Computed values

* In (P6_3/mmc), started as P63/mmc: PBEsol energy relative to the body-centred cubic (bcc) structure -9.97 meV/atom